First-principles data

Ru-substituting W at the [001] symmetric tilt Σ5 (310) grain boundary in CsCl-type RuAl, X_Ru substitutional at the GB, distance to GB plane 1.2 Å, one X atom per 0.84 nm² by r²SCAN (remark: not checked against measurements) => energy of the segregated solute minus that of the solute on a substitutional site in bulk RuAl 0.33 eV